Simulation summary

formula, space group, system, method, result
TiNiGe2, Pmn21, -0.75% biaxial strain in the (001) plane, DFT-LDA, computed band gap 0.00 eV
niobium diselenide (NbSe2), -, "2D slab, at the lattice parameters of MoSe2", DFT (PBE), lowest zone-centre optic mode frequency (negative when imaginary) 124.9 cm⁻¹